Calculated properties

Q: What does DFT (r2SCAN) give for Sr2Pt2Au (Immm)?
A: The interband ε2 (0.5 eV) is 17, the interband ε2 (0.75 eV) is 17, the interband ε2 (1 eV) is 25, the interband ε2 (1.25 eV) is 20, the interband ε2 (1.5 eV) is 16 and the interband ε2 (2 eV) is 11.

Task: estimate the DFT (r2SCAN) result for Zr7In (Fm-3m).
Answer: plasma frequency 3.74 eV, rms Fermi velocity 3.25 ×10⁵ m/s and resistivity times mean free path 12.4 ×10⁻¹⁶ Ω m²

Task: estimate the r2SCAN+rVV10 result for MnSbSe2Br (Pnma).
Answer: sizes of spin moments (with spin-orbit coupling, Mn) 4.37 μB

Task: estimate the r2SCAN+rVV10 result for PtSe2F (P-1, no. 2).
Answer: hole density of states mass 1.4 m_e, effective density of valence states at 300 K 4.1e+19 per cm³ and distance to the next valence band 0.33 eV

Q: What does r2SCAN+rVV10 give for Cs2CuVSe4 (Fddd)?
A: The distance to the next valence band is 0.00 eV.

Task: estimate the DFT (r2SCAN) result for ordered Zr0.5Ti1.5Ge (I4mm, no. 107).
Answer: electrons per atom (filled shells, Zr 4d) 3.2, band centre from the Fermi level (filled shells, Zr 4d) -1.89 eV, electrons per atom (filled shells, Ti 3d) 2.9, band centre from the Fermi level (filled shells, Ti 3d) -1.47 eV, electrons per atom (filled shells, Ge 4s) 1.4 and band centre from the Fermi level (filled shells, Ge 4s) -8.99 eV

Task: estimate the DFT (r2SCAN) result for Ti3Sn (Cmcm).
Answer: field gradient Vzz (Sn) 2.34 ×10²¹ V/m² and field gradient's asymmetry (Sn) 0.97

Q: What does DFT (r2SCAN) give for Zr3CoNiRhAl3 (P-6, no. 174)?
A: The resistivity times mean free path along worst axis is 47.5 ×10⁻¹⁶ Ω m² and the spin polarisation of current is 4 %.